{"formula": "amorphous multicomponent oxide with In, Ga and Zn cations in a mole ratio of 3:1:1", "case": "In atom (bonded to 5 O; 2.79 Å from the defect) at interstitial H (charge -1; as a hydroxyl; nearest metals In at 2.7 Å, In at 2.7 Å, In at 2.7 Å, In at 2.8 Å and Ga at 3.1 Å)", "xc": "r2SCAN", "remark": "such values missed their lab check, which had only other elements; a learned potential made the glass; metals trap two of the electrons, and in HSE06 such forms are almost never as stable as charge +1; includes a lasting rearrangement of the glass; the sign means little, as η is near 1", "¹¹⁵In quadrupolar coupling constant C_Q [MHz]": -115, "electric field gradient asymmetry parameter": 0.97}
{"formula": "hydroxylated m-HfO₂(1̄11) with 2.3 terminal and 2.3 bridging OH per nm²", "case": "reaction OH* + HCOOH → O2CH* + H2O (surface group's replacement), lateral cell size 1.31 nm²", "xc": "r²SCAN+rVV10", "computed thin-slab band gap with surface states for the starting surface [eV]": 4.84, "computed thin-slab E_g including surface states after reaction and desorption of any gaseous byproduct [eV]": 4.75}